Q: What does r2SCAN+rVV10 give for Mg4ZnO5 (I4/m)?
A: The formation energy from the elements is -2.74 eV atom⁻¹.

Q: What does r2SCAN+rVV10 give for the zirconium telluride Zr₅Te₆ (P3̄m1, #164)?
A: The formation energy from the elements is -1.06 eV atom⁻¹.

Task: estimate the r2SCAN+rVV10 result for Cd2TeS (P-4m2).
Answer: net magnetic moment μ 0.00 Bohr magnetons per atom

Q: What does r2SCAN+rVV10 give for a (001)-oriented surface of silver bismuth sulfide AgBi₄S₇ (Cm, #8)?
A: The surface energy σ is 0.29 J/m².